Calculated properties

thermal ALD of Ir on Ir(111) from IrH(PF3)4, then N2O, doses: 10 Pa for 2 s then 100 Pa for 10 s, with 5 s purges | a mean-field microkinetic model on optB88-vdW//rev-vdW-DF2 (worse than guessing on published processes) (remark: this model missed its lab check; self-limited growth; not yet steady) | net Ir GPC at 200 °C 2.7 atoms/nm² | net Ir GPC at 300 °C 2.1 atoms/nm²